compound, case, theory, remark, W 4f7/2 core-electron binding energy (CEBE) from EF on a scale anchored to one measured line [eV], tungsten 4f7/2 core-electron binding energy shift (ΔCEBE) from the same level in the substrate [eV], initial-state component of the W 4f7/2 binding energy shift with respect to the substrate line [eV], relaxation contribution to the W 4f7/2 chemical shift with respect to the substrate peak [eV]
bare W(110), "surface W atom (bonded to 10 W, and to F of the adsorbate; 0.1 Å above the adsorbate-free surface's top heavy atom; one of 3 alike) beside intact adsorbed SiF4, coverage 0.88 per nm²", r2SCAN ΔSCF on r2SCAN+rVV10 geometries, "its lab check passed, but had no case like this; partly dissociated, with a bond stretched by over 18%; at best metastable, as a reacted form is lower", 31.52, 0.12, 0.30, -0.18